According to r2SCAN ΔSCF on r2SCAN+rVV10 geometries, a surface Al atom (bonded to 5 O, and to F of the adsorbate; 1.9 Å below the adsorbate-free surface's top heavy atom) beside intact adsorbed TiF4 on a-Al₂O₃ functionalized with OH at 7.2 groups/nm² (adsorbed at an areal density of 0.90/nm²) (remark: its lab check passed, but had no case like this; one small patch, and a learned potential made the glass; the surface is metastable, as it has a lower form; partly dissociated, with a bond stretched by over 18%; its calibration, in a metal, may not carry over; a bond of the surface opens) has a core-level Al 2p3/2 binding energy (from the vacuum level of the adsorbate-free surface, calibrated to one measured line) of 79.73 eV.